r2SCAN gives WRhB (Cmcm) a K_0 of 314 GPa. r2SCAN gives Zn4Cu3Ir2 (C2/m, No. 12) a K_0 of 174 GPa.